At the r²SCAN+rVV10 level, PdNi3Si4 (No. 38) (-2% biaxial strain in the (100) plane) shows a density of electronic states g(E) within roughly 0.2 eV on either side of the Fermi level of 0.248 states/eV per atom, an elastic strain energy of 7.696 meV per atom and a mean in-plane stress (negative in compression) of -5.025 GPa.
At the r²SCAN level, HfCoNiSi3 (No. 160) (at 6 GPa) shows a density of electronic states g(E) within roughly 0.2 eV on either side of the Fermi level of 0.312 states/eV per atom.